Computed values

formula; space group; system; theory; remark; enthalpy of formation [eV atom⁻¹]; experiment
hexagonal tungsten mononitride; P-6m2; -; PET-OMAD-S (machine-learned potential); -; -0.30; formation enthalpy = -24.5 kJ/mol, or -0.127 eV/atom (δ, WC-type, 298 K)
Hf3ZrO8; P1; -; DFT (PBEsol); -; -3.66; -
antiperovskite AlLa3N; Pm-3m; -; DFT (PBEsol); -; -0.81; -
monoclinic NiFeAs6; C2/m; -; DFT (PBE); -; -0.24; -
tetragonal Hf2TiC2N; I4mm; -; DFT (PBE); doubtful: it includes the strain energy of another functional's geometry; -1.31; -
tetragonal Bi6YNa; P4/mmm; -; revPBE; doubtful: it relaxed to a cell whose proportions differ from the given one's by over 8%; -0.27; -
monoclinic Al2Ga2InN5; Cm; -; PET-MAD-S 1.6+D3(BJ) (machine-learned potential); -; -0.96; -
monoclinic ordered PtGe0.125Si0.875; Pm; -; SevenNet-0 (machine-learned potential); -; -0.66; -
cubic Ga4C; Pm-3m; -; DFT-LDA; -; 0.69; -
Mg3TlNiO6; R-3c; -; PBE+U; -; -1.83; -
LiBiPb2O6; P4/mmm; -; DFT (PBEsol); doubtful: it includes the strain energy of another functional's geometry; -0.84; -
NbAu; P4/mmm; -; MACE-MPA-0 (machine-learned potential); -; 0.04; -
Hf2ZrNbTe8; P-3m1; -; PBE+D3(BJ); -; -0.72; -
V3Fe2Si3; Cmcm; -; DFT (PBE); -; -0.41; -
trigonal Zn2PbSSe2; P-3m1; -; DFT (PBE); -; -0.43; -
tetragonal TaGeSi; P4mm; -; r2SCAN meta-GGA; doubtful: it includes the strain energy of another functional's geometry; -0.25; -
MgZnTe2; Cm; -; r2SCAN meta-GGA; -; -0.80; -
WSe3; P4/ncc; -; DFT (PBE); -; -0.10; -
trigonal SrGeTeSe6; P312; -; r2SCAN meta-GGA; -; -0.37; -
trigonal ordered Ge0.5Si0.5C; P3m1; P3m1-type order, 12% pairs of dissimilar atoms; DFT-LDA; doubtful: it includes the strain energy of another functional's geometry; 0.09; -
trigonal LaAlO3 (LAO); P3m1; -; SevenNet-0 (machine-learned potential); -; -2.81; LaAlO3 (perovskite, R-3c): formation enthalpy = -1801.6 kJ/mol (298 K)
TiTaCr2C2; P4mm; -; r2SCAN meta-GGA; doubtful: it includes the strain energy of another functional's geometry; -0.50; -
rhombohedral Zn2SnMg2O5; R3m; -; MACE-MPA-0 (machine-learned potential); -; -1.91; -
cubic Cs3PBr6; Fm-3m; -; DFT (PBEsol); doubtful: it includes the strain energy of another functional's geometry; -1.31; -
InGaSSe; R3m; -; MACE-MPA-0+D3(BJ) (machine-learned potential); -; -0.57; -
monoclinic HfCoNa2O4; C2/m; -; DFT (PBEsol); -; -2.22; -
CdHgV4O8; F-43m; -; DFT-LDA; not the ground state; -2.05; -
AuTlS2; P3m1; -; r2SCAN meta-GGA; doubtful: it includes the strain energy of another functional's geometry; -0.06; -
cubic CoV3; Pm-3n; -; DFT (PBE); doubtful: it includes the strain energy of another functional's geometry; -0.19; -
cubic Fe3Nb; Fm-3m; -; SevenNet-l3i5 (machine-learned potential); -; -0.11; -
orthorhombic LuAlO3 (LuAP); Imma; -; LAK; doubtful: it includes the strain energy of another functional's geometry; -3.58; -
rhombohedral VZrC2; R-3m; -; DFT (PBE); -; -0.61; -